DFT results

Q: What does transition-state theory on optB88-vdW//r2SCAN+rVV10 give for the reaction Ru(tmm)(CO)3 → Ru(tmm)(CO)2* + CO* (Ru(tmm)(CO)3 = tricarbonyl(trimethylenemethane)ruthenium) at a full inhibitor layer of (dimethylamino)trimethylsilane (bound by SiMe3(NMe2) → SiC5H14N* + ½ H2; 2.0 per nm²), less one molecule per cell, on Co(0001) (clean surface) (1.47 nm² cell, gas at 10 Pa) (remark: not checked against measurements; from a constrained structure, not a true saddle; the product can fall back, so it assumes a further step that takes 1 s; with estimated vibrations)?
A: The log₁₀ of the net reaction rate per surface site (s⁻¹) at 150 °C, side reactions ignored is 2.1, the log₁₀ of the net reaction rate per surface site (s⁻¹) at 250 °C, side reactions ignored is 1.4 and the log₁₀ of the net reaction rate per surface site (s⁻¹) at 350 °C, side reactions ignored is 1.0.

Q: What does PBEsol ΔSCF on r2SCAN+rVV10 geometries give for a C atom (in C5HF6O2, which has no bond to the surface; bonded to 3 F and C; one of 2 alike) of reacted hexafluoroacetylacetone (enol) (split into C5HF6O2 (with no bond to the surface) and H (on N)) on AlN(0001), with NH2 on three in four of the top Al atoms and NH3 on the rest (coverage 1.00 per nm²) (remark: not checked against measurements; the slab has an unscreened polarization field; other products may be lower)?
A: The shift in C 1s binding energy from that of C bonded to 3 F and C in hexafluoroacetylacetone vapor (1.34, 1.34, 1.34 and 1.52 Å from its non-hydrogen neighbors) is -3.21 eV.

Q: What does one-shot HSE06 on r2SCAN+rVV10 orbitals and geometries give for a substrate-free HfO<sub>2</sub> film with a thickness of 8 cation layers, cut parallel to the (110) plane of the polar Pca21 crystal (polar axis c, bare) (remark: this method missed its lab check; the k-mesh can miss a band edge)?
A: The ionization energy from the bulk VBM averaged over both surfaces is 6.99 eV.

Task: estimate the optB88-vdW//rev-vdW-DF2 result for CN* dissociation to C* and N* on Ru(0001) at a precoverage of 3.9 CN nm⁻² (1.02 nm² cell) (remark: the same calculation in rev-vdW-DF2 missed its lab check on clean surfaces' barriers).
Answer: forward barrier E<sub>a</sub>,fwd, referenced to the adsorbed reactant 1.62 eV, E<sub>a</sub>,rev (from separately adsorbed products) 2.04 eV and ΔΔE_TS (covered − clean, each vs. gas phase) 0.63 eV

Task: estimate the r²SCAN result for Cu at the Rh/TaN coincidence phase boundary, (111) plane of Rh against the Ta-terminated (0001) plane of WC-type TaN (one solute atom per 1.00 nm², matched at 16:13 surface cells, rotated by 13.9°, TaN strained by 1.5% and 1.5%) (remark: not checked against measurements; an idealized interface, with no sites tried inside the TaN).
Answer: lowest segregation energy, referenced to a substitutional site in bulk Rh (negative values favour segregation) -0.20 eV

Q: What does PBEsol give for H interstitial at the Σ3 (112)[1-10] symmetric tilt grain boundary in CsCl-type NiAl (one solute atom per 0.80 nm²) (remark: not checked against measurements)?
A: The ΔW<sub>sep</sub> per solute atom (Rice-Wang), solute at the most stable site of either fracture surface, negative for embrittlement is -0.88 eV.

Task: estimate the ωB97M(2) with measured sublimation enthalpies and rev-vdW-DF2's formation energy of the solid result for the reaction ScCp2Cl(g) + 4 Al(CH3)3(g) → Al3Sc(s) + AlCl(g) + 22/5 CpH(g) + 49/5 H2(g) (remark: the same calculation in ωB97M-V missed its lab check).
Answer: reaction enthalpy at 298 K 9.29 eV

Q: What does transition-state theory on r2SCAN+rVV10 give for the reaction Mo(CO)6 → Mo(CO)5* + CO at a full inhibitor layer of benzenethiol (bound by PhSH + NH2* → C6H5S* + NH3; 3.4 per nm²), less one molecule per cell, on amorphous Si3N4 with 4.3 NH2 and 4.3 NH per nm² (1.16 nm² cell, gas at 10 Pa) (remark: not checked against measurements; an unconfirmed saddle; its edge-sharing tetrahedra may be unusually reactive; one patch of a glass that a learned potential made; the slab has a lower form; with estimated vibrations)?
A: The Arrhenius activation energy of the surface reaction starting from the adsorbed state at 250 °C is 1.35 eV, the log10(A / s⁻¹) for the reaction from the adsorbed state at 250 °C is 11.8, the log10 of the rate constant from the adsorbed state in s⁻¹ at 250 °C is -1.2, the log k<sub>b</sub> (base 10, backward reaction, s⁻¹) at 250 °C is 4.4 and the log10 of the reactive sticking probability at 250 °C is -14.0.

Q: What does r2SCAN+rVV10 give for a free-standing (100) slab of tetragonal (P42/nmc) Hf<sub>0.5</sub>Zr<sub>0.5</sub>O<sub>2</sub> with 3 cation layers (indexed on a 3.6 × 3.6 × 5.2 Å cell, Hf and Zr in alternate planes, bare) (remark: not checked against measurements)?
A: The ΔE<sub>bulk</sub> of the parent phase relative to the m-phase (P21/c) is 94.5 meV per cation.

Task: estimate the rev-vdW-DF2//r2SCAN+rVV10 result for the reaction [C2H3O2]* + Ru(acac)2(CO)2 → [C2H3O2]Ru(acac)2(CO)* + CO (Ru(acac)2(CO)2 = bis(acetylacetonato)dicarbonylruthenium) at a full inhibitor layer of acetic acid (bound by AcOH + OH* → C2H3O2* + H2O; 3.4 per nm²), less one molecule per cell, on amorphous SiO<sub>2</sub> with 4.1×10¹⁴ OH/cm² (1.45 nm² cell) (remark: not checked against measurements; one patch of a glass that a learned potential made; the separated products may be too high; the slab has a lower form).
Answer: overall reaction energy, separated reactants to separated products 0.62 eV

Q: What does B2GP-PLYP-D3(BJ)//ωB97X-D3(BJ) give for the gas-phase dissociative ionization e⁻ + Rh(allyl)(CO)3 → Rh(allyl)(CO)2 + CO⁺ + 2 e⁻ (remark: not checked against measurements)?
A: The thermochemical onset at 0 K is 14.63 eV.

Q: What does HSE06 on r2SCAN+rVV10 geometries give for a substrate-free (100) film of beta-Ga<sub>2</sub>O<sub>3</sub> (C2/m) made up of 3 cationic layers (indexed on a 12.2 × 3.0 × 5.8 Å cell, bare) (remark: not checked against measurements; the k-mesh can miss a band edge)?
A: The electron affinity from the bulk band edge for the surface with the higher vacuum level is 6.11 eV and the χ (bulk CBM, lower-E<sub>vac</sub> side) is 3.91 eV.

Q: What does HSE06 give for Na on W's site in 2H-WSe2 (P63/mmc)?
A: The nearest-neighbor Na-Se distance (charge state 0) is 2.65 angstrom, the Na displacement from the ideal lattice site, charge state 0 is 0.05 angstrom, the nearest-neighbor Na-Se distance (charge state -1) is 2.64 angstrom, the Na displacement from the ideal lattice site, charge state -1 is 0.09 angstrom, the nearest-neighbor Na-Se distance (charge state -2) is 2.65 angstrom and the Na displacement from the ideal lattice site, charge state -2 is 0.04 angstrom.

Task: estimate the ωB97M-V/C-PCM//B3LYP-D4 result for the breaking of the Ga-N bond in a cluster model of GaN, Ga(OH)<sub>2</sub>(H<sub>2</sub>O)-NH<sub>2</sub>, on reaction with HBr in the aqueous phase (3 further explicit waters, etchant at 1 mol/L, its parts already together, a path on which the metal first binds the new group) (remark: this method missed its lab check; the change with temperature is unreliable; the metal has fewer neighbors than in many solids, so may react far more easily than its film; the metal may hold too few waters; ωB97M-V's barriers on metals are below measured ones).
Answer: log₁₀(k<sub>TST</sub>/s⁻¹) per bond (80 °C, [preassociated etchant] = 1 M) 7.8

Q: What does r²SCAN give for a freestanding 1.72-nm-thick (100)-oriented thin film of TaAs (I4<sub>1</sub>md, #109) (10 atomic layers, 300 K, current along [010]) (remark: not checked against measurements; very sensitive to the Fermi level)?
A: The ballistic Landauer conductance per unit width at μ − E<sub>F</sub> = -0.2 eV is 4.57 G₀/nm, the ballistic Landauer conductance per unit width at μ − E<sub>F</sub> = -0.1 eV is 4.08 G₀/nm, the ballistic Landauer conductance per unit width at μ − E<sub>F</sub> = +0.1 eV is 2.68 G₀/nm and the ballistic Landauer conductance per unit width at μ − E<sub>F</sub> = +0.2 eV is 4.11 G₀/nm.

Q: What does ωB97M-V//ωB97X-D3(BJ) give for the gas-phase dissociative electron attachment e⁻ + TiCl3(NHMe) → TiCl2(NHMe)⁻ + Cl (remark: not checked against measurements; unsure, as CCSD(T) disagrees)?
A: The thermochemical onset at 0 K is 2.65 eV.